DFT results

Q: What does HSE06 give for orthorhombic NiSi [Pmmn] (structure optimized with r2SCAN, axes chosen so that c > b > a)?
A: The ρ₀λ product along a (constant mean free path approximation) is 14.5 ×10⁻¹⁶ Ω m², the resistivity–mean free path product for transport along b, constant-λ approximation is 15.8 ×10⁻¹⁶ Ω m², the ρ₀λ product along c (constant mean free path approximation) is 11.2 ×10⁻¹⁶ Ω m² and the ρ·λ (constant-MFP model, with ρ taken as 3/Tr σ) is 13.6 ×10⁻¹⁶ Ω m².